According to DFT-PBE, a free-standing 2D crystal of alpha-Cl$_3$Ti (2 ML) has a density of electronic states g(E) within roughly 0.2 eV on either side of the Fermi level of 0.677 states/eV per atom, a spin polarisation in the vicinity of the Fermi level of 100 % and a maximum local spin moment of 0.923 Bohr magnetons.

At the DFT-PBEsol level, GaInN$_8$Sc$_2$Y$_4$ (Cm) shows a ρ of 6.015 g/cm^3, an avg. NN distance r$_{NN}$ of 2.266 angstrom, an a-axis length of 21.77 angstrom, a unit-cell edge length b of 3.302 angstrom, a unit-cell parameter c of 5.742 angstrom and a conventional-cell β of 96.74 deg.

According to DFT-PBE, the (11-20) surface of IrPtAu2 (P-6m2) (5.5 Å film) has a density of electronic states g(E) within roughly 0.2 eV on either side of the Fermi level of 0.974 states/eV per atom.

According to DFT (LDA), Ag$_9$GaSn$_2$ (P-3m1) has a density of electronic states g(E) within roughly 0.4 eV on either side of the Fermi level of 0.318 states/eV per atom.

According to DFT-PBE, CsRbO6Cl2 (R3m) has an elastic Debye temperature θ$_D$ of 147.6 K.

According to DFT-r2SCAN, a neutral Cd vacancy in ScCdInO4 (R3m) (49-atom cell, from the pure elements) has a defect formation enthalpy ΔH$_f$ of 6.01 eV.

According to PW91, a (101)-oriented MoSi$_4$W surface (P4/mmm) (film thickness 5.9 Å) has a density of electronic states g(E) within roughly 0.2 eV on either side of the Fermi level of 0.639 states/eV per atom.

According to DFT-PBE, a (10-10)-oriented AsHgK$_2$ surface (P6$_3$/mmc) (film thickness 9.0 Å) has an electron affinity χ of 2.15 eV.